Simulation summary

1. Mg5MnV2O8 (I212121): r2SCAN+U spin-spiral turn angle between the closest neighbors that turn, measured from collinear alignment 75 deg